Computed values

| Compound | Symmetry | System | Functional | Remark | Result |
|---|---|---|---|---|---|
| a-InGaZnO₄ obtained at a quenching rate of 270 K ps⁻¹ | - | O atom (neighbours Zn at 1.87 Å (which has 4 O), Zn at 1.94 Å (5 O), Zn at 2.01 Å (5 O), Ga at 2.06 Å (4 O); 3.72 Å from the defect) at interstitial H (charge -1; as H on metal; nearest metals Ga at 1.7 Å, In at 2.3 Å, Ga at 2.5 Å, Ga at 2.6 Å and Zn at 3.1 Å) | LAK ΔSCF on r²SCAN geometries | not checked against measurements; a learned potential made the glass; usually not the lowest form at this charge; without the cell's charged background, about 0.2 eV higher per unit of positive charge | O 1s chemical shift in binding energy, referenced to the average of all O sites in the defect-free film -0.17 eV |
| gas-phase dissociative electron attachment e⁻ + SiF3(StBu) → SiF2(StBu) + F⁻ | - | - | r²SCAN-D4//ωB97X-D3(BJ) | not checked against measurements | reaction threshold energy from thermochemistry at 0 K 3.42 eV |
| aniline adsorbed on 4H-SiC(0001), with one H on each top Si atom | - | molecularly adsorbed at 1.02 per nm² | r²SCAN+rVV10 | - | closest nonbonded contact between adsorbate C and surface H 2.83 angstrom |
| Ta₂N (ditantalum nitride) | P3̄1m | Si_Ta, rich limits from the elemental reference phases or the onset of spontaneous vacancy formation, neglecting secondary compound phases | RPBE on r²SCAN geometries | not checked against measurements | heat of solution of bulk silicon at the Ta-rich limit 2.80 eV; heat of solution of bulk silicon at the N-rich limit 1.63 eV |
| a free-standing (111) film of 5 cation layers cut from cubic P-43m HfO2 | - | with 2 H2O taken up on each face per 44 Å² cell | r²SCAN+rVV10 | not checked against measurements; the film left that phase as it relaxed, and what it became depends on the search; sensitive to the arrangement of H | average bond length of OH bonded to 2 cations on the surface with the lower vacuum level 2.12 angstrom; average net Bader charge of OH with 2 cation neighbors at the lower-vacuum-level surface -0.68 e; average bond length of OH bonded to 3 cations on the surface with the lower vacuum level 2.31 angstrom; average net Bader charge of OH with 3 cation neighbors at the lower-vacuum-level surface -0.68 e |
| reaction Ir(acac)(CO)2* + O* → Ir(CH3C(O)CC(CH3)O)(CO)2* + OH* on Ir(111) precovered with 7.4 O per nm² | - | 1.61 nm² cell, acac: acetylacetonate | rev-vdW-DF2 | this method missed its lab check on clean surfaces' barriers | activation barrier from reactants adsorbed at infinite separation 1.68 eV |
| gaseous MoO2Cl2(AsH3)⁺ | - | doublet, cation of: (arsine)dichlorodioxomolybdenum | ωB97X-D3(BJ) | - | Hirshfeld charge q(Mo) 0.93 e; minimum Hirshfeld charge on a single O atom -0.31 e; maximum O partial atomic charge (Hirshfeld) -0.25 e; Hirshfeld atomic charge of each Cl -0.04 e; Hirshfeld charge on the arsine ligand 0.71 e; Hirshfeld spin population on the Mo atom 0.03 |
| a-InGaZnO (In:Ga:Zn = 3:2:1) with one O atom replaced by F | - | 4-fold O site, pre-defect distances 1.88/1.89 Å to Ga and 2.25/2.29 Å to In | DD-PBE0 | a learned potential made the glass; not checked against measurements; one site in one model | incorporation energy of ½F₂ into the O vacancy (initial charge 0, final charge +1, Fermi energy at the CBM, negative if exothermic) -3.94 eV; incorporation energy of ½F₂ into the O vacancy (initial charge +2, final charge +1, Fermi energy at the CBM, negative if exothermic) -5.09 eV |
| 5-layer stack of WS2 in AbA CaC AbA BaB AbA stacking | - | stacking written from the bottom layer up, anion sites capitalized | r²SCAN+rVV10 | - | vdW gap d_vdW between layers 1 and 2 from the bottom (atomic plane to atomic plane) 3.128 angstrom; vdW gap d_vdW between layers 2 and 3 from the bottom (atomic plane to atomic plane) 3.118 angstrom; vdW gap d_vdW between layers 3 and 4 from the bottom (atomic plane to atomic plane) 3.126 angstrom; vdW gap d_vdW between layers 4 and 5 from the bottom (atomic plane to atomic plane) 3.135 angstrom |
| a-SiO₂ (4.1 OH/nm²) | - | etch step (*O)SiF3 + PF3(g) → *OPF2 + SiF4(g) (PF3 breaking the last Si-O back bond; once the site has reacted with 2 HF), Si center with bond distances of 1.56, 1.57 and 1.57 Å to F and 1.60 Å to O before reaction, 1.60 Å bond cleaved, 1.45 nm² simulation cell | r²SCAN+rVV10 | one patch of a glass that a learned potential made; one site of one small amorphous model; the surface is metastable, as it has a lower form | highest occupied level of the slab relative to the vacuum level before reaction -8.19 eV; lowest unoccupied level of the slab relative to the vacuum level before reaction -1.76 eV; change in outward dipole moment per cell from the initial surface to the transition state -0.31 e Å |
| strained Si(001)-2x1:Cl (−1.5% in-plane, negative for compression) | - | reaction SiH4(g) + Cl* → H* + SiH3Cl(g) (exchange with a surface group; the two bonds swap partners) at a surface Si atom, A = 2.29 nm² per surface cell | rev-vdW-DF2//r²SCAN+rVV10 | not checked against measurements | Ea from the adsorbed state 1.55 eV; ETS − E(separated reactants) 1.42 eV; Ea,rev (from adsorbed products) 1.21 eV |
| diffusion of B toward the bulk at the Al/Ni-terminated NiAl(110) surface | - | boron at 1.4 atoms per nm², moving from its lowest energy minimum at depths up to 2.15 Å to its lowest at depths of 2.15 to 4.3 Å | BEEF-vdW + harmonic transition-state theory on rescaled rev-vdW-DF2 geometries and vibrations | not checked against measurements | log₁₀[k(200 °C)/s⁻¹] 2.9; log₁₀[k(300 °C)/s⁻¹] 4.7; log₁₀[k(400 °C)/s⁻¹] 5.9 |
| a-In–Ga–Zn–O with cation ratio In:Ga:Zn = 3:1:1 | - | O atom (of a hydroxyl; neighbours Zn at 2.07 Å (which has 5 O), Zn at 2.24 Å (4 O), In at 2.27 Å (6 O); H at 0.982 Å; 0.98 Å from the defect) at interstitial H (charge -1; as a hydroxyl; nearest metals Zn at 2.3 Å, Zn at 2.4 Å, Ga at 2.5 Å, Ga at 2.6 Å and In at 2.6 Å) | r2SCAN | not checked against measurements; a learned potential made the glass; it may ionize in a larger cell; metals trap two of the electrons, and in HSE06 such forms are almost never as stable as charge +1; without the cell's charged background, about 0.2 eV higher per unit of positive charge; with the core hole its sign may differ | O 1s binding energy shift in the initial-state approximation, relative to the O mean in the pristine film 0.82 eV; O 1s binding energy shift without final-state effects, relative to the same atom in the absence of the defect 1.11 eV |
| aqueous-phase water attack that breaks the Si-O bond of the Si oxynitride model cluster Si(NHSiH₃)₂(OH)-OSiH₃ | - | +3 explicit H2O, pure H2O, associative | r²SCAN-D4/SMD//B3LYP-D4 | this method missed its lab check | Gibbs energy of activation at 25 °C taken as the largest increase from the reactants or any preceding minimum 73.6 kJ mol⁻¹; log10 of the pseudo-first-order Eyring rate constant per bond in s⁻¹ at 25 °C in pure water -0.1 |
| polar orthorhombic Pca2_1 phase of ZrO₂ with 12.5% of its cations replaced by Y plane by plane in adjacent planes normal to its a axis and 3.12% of its O sites vacant for charge compensation | - | polar–spacer layer exchange pathway, uniform ferroelectric switching in a Zr₂₈Y₄O₆₂ supercell at zero stress | r2SCAN | not checked against measurements; the polar phase is strongly distorted | ΔEsw (switching barrier) 43.7 meV per formula unit; end-point energy difference of the switching path (final minus initial) at fixed dopant arrangement 31.8 meV per formula unit; half of the polarisation reversal 2P_s along the c-axis 37.8 μC/cm2 |
| the reaction Ru(cymene)(chd)(g) + 7 HCOOH(g) → Ru(s) + 14 CO(g) + 9 CH4(g) | - | chd: 1,3-cyclohexadiene, cymene: p-cymene | RPBE//rev-vdW-DF2 | this method missed its lab check, putting depositions too far uphill | E_elec(products) − E_elec(reactants) 4.77 eV; ΔG_rxn (200 °C, each gas at 1 bar) -7.57 eV; ΔG_rxn (300 °C, each gas at 1 bar) -9.85 eV; ΔG_rxn (400 °C, each gas at 1 bar) -12.10 eV |
| clean TiSi₂(001) with the C54 structure | - | tricarbonyl(trimethylenemethane)ruthenium adsorbed on a full inhibitor layer of pyridine (bound by pyridine → C5H4N* + H*; 3.8 per nm²), A = 1.57 nm² per cell | transition-state theory on optB88-vdW//r²SCAN+rVV10 | not checked against measurements; the slab has a lower form; with estimated vibrations | Arrhenius E_des for intact molecular desorption at 250 °C 0.70 eV; 150 °C rate constant for desorption as the intact molecule, as log10(k/s⁻¹) 9.2; 250 °C rate constant for desorption as the intact molecule, as log10(k/s⁻¹) 10.8; 350 °C rate constant for desorption as the intact molecule, as log10(k/s⁻¹) 11.9 |
| cubic BAs | F-43m | Si on B's site, charge +1, atom: B with 4 As at 2.06 to 2.07 Å, 3.4 Å from the defect | PBEsol ΔSCF on r²SCAN geometries | such values missed their lab check, which had only other elements | B 1s binding energy shift with respect to the pristine bulk 0.44 eV |
| Ag at the Mo(110)/α-Al₂O₃(0001) coincidence interface with Al-terminated α-Al₂O₃ | - | areal solute density 1/0.77 nm⁻², commensurate 11:4 surface cells, θ = 7.1°, ε(Al₂O₃) = 2.4%, -3.9% | RPBE | the same calculation in r2SCAN missed its lab check; an idealized interface, with no sites tried inside the Al2O3; the cell's two interfaces act on each other across the thin layer | Rice-Wang strengthening energy per solute atom (positive = strengthening, negative = embrittling), solute remaining on the Mo surface -1.48 eV |
| substitutional fluorine impurity (F_O) in an amorphous oxide of In and Ga in the atomic ratio 1:2 | - | O site, originally CN = 3 with r(O–Ga) = 1.84, 1.88 Å and r(O–In) = 2.17 Å | r2SCAN | a learned potential made the glass; not checked against measurements; one site in one model | incorporation energy of ½F₂ into the O vacancy (initial charge 0, final charge +1, Fermi energy at the CBM, negative if exothermic) -4.87 eV; incorporation energy of ½F₂ into the O vacancy (initial charge +2, final charge +1, Fermi energy at the CBM, negative if exothermic) -3.26 eV |
| an adlayer of atomic Zr on Si-terminated ZrSi2(021) (axes c < a < b) | - | 0.92 nm² cell | rev-vdW-DF2 | not checked against measurements; the surface itself rearranges; may be far too high, as forms that rebuild the surface were set aside | E_f per adsorbate at 14.2 nm⁻² (average, referenced to bulk Zr) 0.07 eV |
| body-centered cubic niobium | - | In_Nb | PBEsol | this method makes the host too soft in shear; this method missed its lab check | change in defect formation energy at -1.5% volumetric strain under hydrostatic deformation 49 meV; change in defect formation energy at +1.5% volumetric strain under hydrostatic deformation -50 meV; strain-induced change in formation energy, (110) biaxial strain of -2% 52 meV; strain-induced change in formation energy, (110) biaxial strain of +2% 5 meV; strain-induced shift in formation energy, uniaxial stress along [100], ε = -1% 9 meV; strain-induced shift in formation energy, uniaxial stress along [100], ε = +1% -11 meV |
| oxygen interstitial (O_i) in amorphous In-Ga oxide with In:Ga = 1:5 | - | EF = Ec, μ = ½E(O₂), O_a–O_b peroxo species when q = 0, r(O_a–Ga) = 1.99, 2.07 Å, r(O_b–Ga) = 1.88, 2.34 Å | HSE06 (relaxed in HSE06) | a learned potential made the glass; not checked against measurements, and a related check on crystals missed; one site in one model; a lower form of another sort isn't counted | formation energy at charge -1 -0.67 eV |
| α-silicon nitride | - | Pd_Si, 6c site, 4 nitrogen neighbours, average distance 1.74 Å, chemical potentials fixed at the pure-element values | HSE06 | a hybrid suits this metal reservoir poorly; not checked against measurements | formation energy ΔEf with the Fermi level at the center of the bandgap 7.48 eV; most stable charge state with the Fermi level at midgap -1 e; E_f(q = +1, EF = E_VBM) 7.86 eV; E_f(q = 0, EF = E_VBM) 8.67 eV; E_f(q = -1, EF = E_VBM) 10.55 eV; E_f(q = -2, EF = E_VBM) 13.79 eV |
| fluorinated α-Al2O3(0001), with 15.3 F per nm² | - | reaction Al* + F* + Si(CH3)3(OCH3)(g) → Al(OCH3)* + SiF(CH3)3(g) at a top Al atom (originally bonded to 3 O and 3 F), 1.37 nm² cell | r²SCAN+rVV10 | not checked against measurements | energy change on ligand uptake -0.38 eV |
| pristine (1̄11) facet of m-ZrO₂ | - | surface O atom (bonded to 2 Zr, and to Cl of the adsorbate; 0.1 Å above the adsorbate-free surface's top heavy atom) beside reacted Cl2 (split into Cl (on O) and Cl (on Zr)), coverage 0.75 × 10¹⁴ cm⁻² | r²SCAN on r²SCAN+rVV10 geometries | other products may be lower; less sure, as electrons probably drifted into a level that the hole pulls down | final-state partial charge on O from Bader analysis, including the charge of the core hole -0.58 e |
| gas-phase dissociative electron attachment e⁻ + CaMe → Ca + CH3⁻ | - | - | r²SCAN-D4//ωB97X-D3(BJ) | not checked against measurements | reaction threshold energy from thermochemistry at 0 K 1.82 eV |
| a-InGaZnO (In:Ga:Zn = 2:3:1) with one O atom replaced by N | - | charge -1, as a nitride ion, with N bonded to Ga at 1.89 Å, In at 2.06 Å, Ga at 2.09 Å, Zn at 2.17 Å | r2SCAN | a learned potential made the glass | harmonic wavenumber of the highest localised defect vibration (host immobilised) 682 1/cm; Bader partial charge on that nitrogen -1.60 e |
| amorphous In-Zn oxide (In:Zn = 1:3) | - | O atom (bonded to 2 In and 1 Zn; 2.82 Å from the defect) at an O vacancy (charge 0; the missing O was bonded to 4 Zn; nearest metals Zn at 1.5 Å, Zn at 1.9 Å, Zn at 2.2 Å, Zn at 2.3 Å and Zn at 3.3 Å) | HSE06 on r²SCAN geometries | such values missed their lab check; a learned potential made the glass; includes a lasting rearrangement of the glass | ¹⁷O quadrupole coupling C_Q (eQV_zz/h) 4.11 MHz |
| the gas-phase protolysis TiCl4 + CH3CH(CH3)OH → Ti(CH3CH(CH3)O)Cl3 + HCl | - | - | CCSD(T)//ωB97X-D3(BJ) | the same calculation in ωB97M-V missed its lab check on activation energies; its basis overbinds saddles with such heavy atoms, so the barrier is probably too low | Δ‡H at 298 K (singlet PES, referenced to separated reactants) 11.9 kJ mol⁻¹ |
| dissociative electron ionisation of an isolated TiCl(OH)₃ molecule into Ti(OH)₃⁺, atomic chlorine and 2 outgoing electrons | - | - | ωB97M-V//ωB97X-D3(BJ) | not checked against measurements | reaction threshold energy from thermochemistry at 0 K 11.53 eV |
| adsorbate-free W(100) | - | one impact of a neutral 8 eV He atom, target at 0 K, bombarded at normal incidence, line of incidence 0.55 Å from W in the surface plane and 1.49 Å from W 1.5 Å beneath it, depth zero at the highest host atom, negative on the vacuum side | r²SCAN molecular dynamics | one trajectory, not a mean | depth z of the projectile 0.7 fs into the simulation -3.47 angstrom; depth z of the projectile 4 fs into the simulation -2.82 angstrom; depth z of the projectile 7.3 fs into the simulation -2.17 angstrom; depth z of the projectile 10.7 fs into the simulation -1.52 angstrom; depth z of the projectile 14.4 fs into the simulation -1.08 angstrom; depth z of the projectile 16.5 fs into the simulation -1.17 angstrom |